Calculated properties

## scandium(III) selenide in P2_1/m, (010)-oriented surface, 3.8 Å thick
DFT (r2SCAN) results
surface formation energy: 0.48 J/m2

## Ca3HfZr2N6 in C2/m, (100) surface, 21.1 Å film
HSEsol results
remark: doubtful: it includes the strain energy of another functional's geometry
surface formation energy: 1.12 J/m2

## fergusonite yttrium tantalate in C2/c, (110)-oriented surface, 9.5 Å thick
DFT-LDA results
remark: doubtful: it includes the strain energy of another functional's geometry
surface formation energy: 1.32 J/m2

## FeZrBa2O6 in Fm-3m
hybrid DFT (HSE06) results
remark: doubtful: the run may have ended in a false, metastable or unconverged electronic or spin state
highest spin magnetic moment among all atomic sites: 1.962 μB

## W2Ta5CN6 in P3m1
DFT-LDA results
N(E) within ~0.4 eV of E_F: 0.310 states/eV per atom

## ordered ZrMoSi0.75Ge0.25 in Pm
r²SCAN+SOC results
remark: doubtful: it includes the strain energy of another functional's geometry
enthalpy of mixing ΔH_mix from the Pnma end members ZrMoSi and ZrMoGe: -0.670 meV per atom

## LaAg2Zn, (11-20) film, about 11 Å thick (on the ordered crystal's own axes)
hybrid DFT (HSE06) results
theoretical band-gap energy: 0.00 eV

## α-triphosphorus pentanitride in C2/c, sulfur-on-nitrogen substitution (S_N) (site 3 of 3), 1/30 substitution
DFT (PBEsol) results
remark: doubtful: two programs disagree under PBEsol
energy of substitution: 3.85 eV

## KPO2H2 in C2/c, arsenic-on-phosphorus substitution (As_P), 1/4 substitution
hybrid DFT (HSE06) results
lattice parameter along the a axis: 7.410 angstrom
cell length b: 7.493 angstrom
unit-cell parameter c: 7.257 angstrom
average distance from the impurity site to the 4 nearest atoms: 1.588 angstrom
relative change in mean atomic volume: 0.962 %

## Mo2W3TaN6 in P3m1, neutral missing nitrogen atom (V_N) (site 3 of 6), 48-atom host supercell
HSE12 results
N(E) within ~0.4 eV of E_F: 0.442 states/eV per atom

## BaSi4O9 in P-6c2, Ge substituting for O (2-fold site), 1 in 18
r²SCAN+D3(BJ) results
energy of substitution: 9.40 eV

## InAg4 in R-3m, (0001)-oriented surface, 11.7 Å thick
PET-OMat-S (machine-learned potential) results
surface formation energy: 0.74 J/m2

## B3 beryllium telluride
hybrid DFT (HSE06) results
polycrystalline P-wave velocity: 4.844 km/s
v_t (polycrystal): 2.937 km/s
elastic Debye temperature θ_D: 343.3 K

## CrB2 in R-3m, (11-20) surface, 7.2 Å film
PBEsol+DMFT results
maximum long-time d-shell magnetic moment in the paramagnetic phase: 0.798 μB
instantaneous d-shell moment (maximum over sites): 2.070 μB
mass enhancement m*/m: 1.580

## In3PAs2 in P-3m1, (10-10)-oriented surface, 13.7 Å thick
HISS results
remark: doubtful: it includes the strain energy of another functional's geometry
surface formation energy: 0.67 J/m2

## rocksalt lead selenide, vanadium-on-lead substitution, 1/16 substitution
DFT (PBEsol) results
energy of substitution: 1.08 eV